Computed values

A (110)-oriented surface of CuIn3 (space group P2_1/m) (7.1 Å film) was studied in HSE06 (remark: doubtful: it includes the strain energy of another functional's geometry), where its surface energy equals 0.54 J/m².
Within HSE06, a (11-20)-oriented surface of BaIr (space group P6_3/mmc) (7.9 Å film) is found to have a theoretical band gap of 0.00 eV.
The Zr_Gd defect in RbGdTe4 (space group P4/nbm) (1 in 4) was studied in r2SCAN, where its theoretical gap between filled and empty levels equals 0.000 eV.
A (010)-oriented surface of HfPdSi (space group P2_1/m) (3.9 Å film) was studied in HSE12s, where its theoretical band gap equals 0.42 eV.
Within PBEsol, a (110)-oriented surface of Zr6N5 (space group C2/m) (13.9 Å film) is found to have a work function of 3.36 eV.
Within r²SCAN+SOC, the (110) surface of Pt8Ga (space group I4/mmm) (11.7 Å film) is found to have a work function of 5.51 eV.
The Pt_Si defect in AlB2-type yttrium disilicide (1 in 16) was studied in r2SCAN (remark: doubtful: the k-mesh, or the interpolation on it, may be too coarse), where its change in volume per atom equals -0.307 %.
Within PBEsol, delafossite ScCuO2 (space group R-3m) is found to have a lattice constant a of 3.207 Å and a lattice constant c of 16.98 Å. Experiment gives it a = 3.22, c = 17.099 Å (delafossite).
Within AM05, the Hf_Ti defect (site 1 of 2) in TiAl3 (titanium trialuminide) (space group I4/mmm) (25% Hf) is found to have a density of states within about 0.4 eV of the Fermi level of 0.366 states/eV per atom.
Within HSE06, ZrTiSi (space group P31m) is found to have a density of states within about 0.4 eV of the Fermi level of 0.455 states/eV per atom.
Within LDA, a (11-20) film of BaRhCu2 (about 8 Å thick (on the ordered crystal's own axes), with Ag for the outermost Cu) is found to have a density of states within about 0.2 eV of the Fermi level of 0.581 states/eV per atom.
HfSnS2Te2 (space group P3m1) was studied in optB88-vdW, where its density of states within about 0.4 eV of the Fermi level equals 0.296 states/eV per atom.
A neutral Te vacancy (site 5 of 6) in Cd3Zn5Te8 (space group Pmm2) (32-atom cell, from the pure elements) was studied in r²SCAN+rVV10, where its formation energy equals 2.81 eV.
Within HSE06, a (001)-oriented surface of La2Rh2Zn (space group C2/c) (11.5 Å film) is found to have a density of states within about 0.2 eV of the Fermi level of 0.486 states/eV per atom.
Within r²SCAN+SOC, In2Ga3AlSb6 (space group Pm) is found to have a theoretical gap between filled and empty levels of 0.016 eV.
Within r2SCAN, the P_O defect (site 1 of 4) in PbB4O7 (lead tetraborate) (space group Pmn2_1) (1 in 28) is found to have a net spin moment of the cell of 1 μB and a largest spin moment on one atom of 0.312 μB.